Simulation summary

Crystal	Symmetry	Case	Functional	Remark	Result
CdMn3Te4	P-3m1	-	RPBE	not the ground state	net magnetic moment 1.6 μB per atom
(11-20) rhombohedral GaAlPSb surface	R3m, #160	4.1 Å thick film	DFT (PBEsol)	-	surface energy 0.6 J/m²